| Formula | System | Functional | Remark | Molecular adsorption energy (negative if bound) [eV] |
|---|---|---|---|---|
| a-HfO₂ with a surface OH coverage of 6.7 per nm² | (cyclopentadienyl)tris(dimethylamido)hafnium adsorbed on a full inhibitor layer of 1,2,4-triazole (bound by triazole + OH* → C2H2N3* + H2O; 4.2 per nm²), less one molecule per cell,, simulation cell cross-section 1.19 nm² | rev-vdW-DF2//r2SCAN+rVV10 | not checked against measurements; one patch of a glass that a learned potential made | -0.87 |